DFT results

## Cu (Fm-3m, no. 225), brittle cleavage along a (100) sheet of Al solutes occupying Cu lattice sites, Γ_Al = 3.92 nm⁻² (1 per 4 primitive 2D cells), cell charge q = 0, cleaved between atomic planes spaced by 1.79 Å
PBEsol on rescaled r2SCAN geometries results
remark: not checked against measurements
change in work of separation per Al solute atom vs. the undoped crystal, without surface relaxation: -0.10 eV
critical stress σ_c for rigid cleavage, estimated at the r²SCAN peak-stress opening: 24.1 GPa
relative change in cohesive strength vs. the pure crystal (estimated at the r2SCAN peak-stress separation): -3.3 %